Simulation summary

PBEsol run on tetragonal FeNi7 (I4/mmm), neutral H at an interstitial site, supercell of 32 atoms, under nickel-rich conditions finished: formation energy = -0.17 eV